Computed values

Zr4RhN2 in #63 was studied in r²SCAN, where its rhodium electric field gradient (V_zz) equals 12.5 ×10²¹ V/m², its (V_xx − V_yy)/V_zz at the Rh site equals 0.74, its nitrogen electric field gradient (V_zz) equals -0.34 ×10²¹ V/m², its (V_xx − V_yy)/V_zz at the N site equals 0.31, its magnitude of e²qQ/h at the N site equals 0.170 MHz and its highest ν_NQR(N) equals 0.140 MHz.

Rb3CdH5 in #140 was studied in r²SCAN, where its cadmium electric field gradient (V_zz) equals -2.50 ×10²¹ V/m² and its (V_xx − V_yy)/V_zz at the Cd site equals 0.00.

YbAuSb in #186 was studied in r²SCAN, where its antimony electric field gradient (V_zz) equals -1.39 ×10²¹ V/m², its (V_xx − V_yy)/V_zz at the Sb site equals 0.00, its magnitude of e²qQ/h at the Sb site equals 18.3 MHz and its highest ν_NQR(Sb) equals 5.48 MHz.

MoIrGa in #107 was studied in r²SCAN, where its molybdenum electric field gradient (V_zz) equals 5.97 ×10²¹ V/m², its (V_xx − V_yy)/V_zz at the Mo site equals 0.00, its magnitude of e²qQ/h at the Mo site equals 3.17 MHz, its highest ν_NQR(Mo) equals 0.952 MHz, its gallium electric field gradient (V_zz) equals -5.41 ×10²¹ V/m² and its (V_xx − V_yy)/V_zz at the Ga site equals 0.00.

Ba2GaSnN in P21/m was studied in r2SCAN+rVV10, where its nitrogen electric field gradient (V_zz) equals -2.26 ×10²¹ V/m², its (V_xx − V_yy)/V_zz at the N site equals 0.42, its magnitude of e²qQ/h at the N site equals 1.12 MHz and its highest ν_NQR(N) equals 0.956 MHz.

Hf2MoFe3 in #166 was studied in r²SCAN, where its hafnium electric field gradient (V_zz) equals 4.81 ×10²¹ V/m², its (V_xx − V_yy)/V_zz at the Hf site equals 0.00, its magnitude of e²qQ/h at the Hf site equals 392 MHz, its highest ν_NQR(Hf) equals 84.0 MHz, its molybdenum electric field gradient (V_zz) equals -2.75 ×10²¹ V/m² and its (V_xx − V_yy)/V_zz at the Mo site equals 0.00.

RbHgZnF6 in #12 was studied in r²SCAN, where its rubidium electric field gradient (V_zz) equals 0.69 ×10²¹ V/m², its (V_xx − V_yy)/V_zz at the Rb site equals 0.99, its magnitude of e²qQ/h at the Rb site equals 2.22 MHz and its highest ν_NQR(Rb) equals 1.28 MHz.

ordered Mg0.25Hg0.5Cd0.25S in #121 was studied in r2SCAN+rVV10, where its magnesium electric field gradient (V_zz) equals 0.137 ×10²¹ V/m², its (V_xx − V_yy)/V_zz at the Mg site equals 0.00, its magnitude of e²qQ/h at the Mg site equals 0.660 MHz, its highest ν_NQR(Mg) equals 0.198 MHz, its cadmium electric field gradient (V_zz) equals 2.40 ×10²¹ V/m² and its (V_xx − V_yy)/V_zz at the Cd site equals 0.00.

La3Rh2Si3 in #63 was studied in r²SCAN, where its rhodium electric field gradient (V_zz) equals 4.51 ×10²¹ V/m² and its (V_xx − V_yy)/V_zz at the Rh site equals 0.38.

Within r²SCAN, NaAcPdO3 in #71 is found to have a sodium electric field gradient (V_zz) of 1.01 ×10²¹ V/m², a (V_xx − V_yy)/V_zz at the Na site of 0.66, a magnitude of e²qQ/h at the Na site of 2.54 MHz, a highest ν_NQR(Na) of 1.36 MHz, an actinium electric field gradient (V_zz) of -11.8 ×10²¹ V/m² and a (V_xx − V_yy)/V_zz at the Ac site of 0.24.

BSeCl in C2/m was studied in r2SCAN+rVV10, where its chlorine electric field gradient (V_zz) equals 20.8 ×10²¹ V/m², its (V_xx − V_yy)/V_zz at the Cl site equals 0.66, its magnitude of e²qQ/h at the Cl site equals 41.2 MHz and its highest ν_NQR(Cl) equals 22.0 MHz.

Within r²SCAN, RhSb2O6 in #136 is found to have a rhodium electric field gradient (V_zz) of -10.3 ×10²¹ V/m², a (V_xx − V_yy)/V_zz at the Rh site of 0.74, an antimony electric field gradient (V_zz) of -6.75 ×10²¹ V/m², a (V_xx − V_yy)/V_zz at the Sb site of 0.38, a magnitude of e²qQ/h at the Sb site of 88.7 MHz and a highest ν_NQR(Sb) of 25.9 MHz.

Ba2Cu2RhF12 in #2 was studied in r2SCAN+U, where its barium electric field gradient (V_zz) equals -2.56 ×10²¹ V/m², its (V_xx − V_yy)/V_zz at the Ba site equals 0.65, its magnitude of e²qQ/h at the Ba site equals 14.6 MHz, its highest ν_NQR(Ba) equals 7.79 MHz, its copper electric field gradient (V_zz) equals -18.6 ×10²¹ V/m² and its (V_xx − V_yy)/V_zz at the Cu site equals 0.92.

Within r2SCAN+rVV10, La4P3 in I-43d is found to have a lanthanum electric field gradient (V_zz) of -7.23 ×10²¹ V/m², a (V_xx − V_yy)/V_zz at the La site of 0.00, a magnitude of e²qQ/h at the La site of 36.0 MHz, a highest ν_NQR(La) of 7.72 MHz, a phosphorus electric field gradient (V_zz) of 2.07 ×10²¹ V/m² and a (V_xx − V_yy)/V_zz at the P site of 0.00.

MgAg7 in #225 was studied in r²SCAN, where its magnesium electric field gradient (V_zz) equals 0.00 ×10²¹ V/m².

Within r²SCAN, CuAgIn2 in #38 is found to have a copper electric field gradient (V_zz) of 2.77 ×10²¹ V/m², a (V_xx − V_yy)/V_zz at the Cu site of 0.14, a magnitude of e²qQ/h at the Cu site of 14.8 MHz, a highest ν_NQR(Cu) of 7.41 MHz, a silver electric field gradient (V_zz) of 6.80 ×10²¹ V/m² and a (V_xx − V_yy)/V_zz at the Ag site of 0.02.